crystal & case & theory & remark & lower limit of log10 of the uptake rate on Ru(0001) over that on SiO2 (150 °C) & upper limit of log10 of the uptake rate on Ru(0001) over that on SiO2 (150 °C) \\
\hline
bare Ru(0001) versus amorphous SiO2 with 4.1 OH per nm² & initial uptake of (2,4-dimethylpentadienyl)(ethylcyclopentadienyl)ruthenium with no inhibitor, precursor at 10 Pa & transition-state theory on rev-vdW-DF2//r2SCAN+rVV10 (no better than guessing on published processes) & this method missed its lab check on sticking probabilities; first steps on ideal surfaces, not a film's selectivity; one patch of a glass that a learned potential made; the limits are for a further step that takes 1 s or no time; the slab has a lower form; this approach missed its lab check on selectivity; uptake on Ru(0001) may be too high; uptake on SiO2 is rough & 0.1 & 9.6 \\